Simulation summary

a mean-field microkinetic model on rev-vdW-DF2 (worse than guessing on published processes) gives thermal ALD of Ru on Ru(0001) from Ru(Me-amd)2(CO)2, then O2 (doses: 10 Pa for 2 s then 100 Pa for 10 s, with 5 s purges, Me-amd: N,N'-dimethylacetamidinate) (remark: this model missed its lab check; the model has no sink for the precursor's carbon, so any that stays limits growth; self-limited growth) a net Ru GPC at 300 °C of 4.1 atoms/nm² and a net Ru GPC at 400 °C of 5.0 atoms/nm².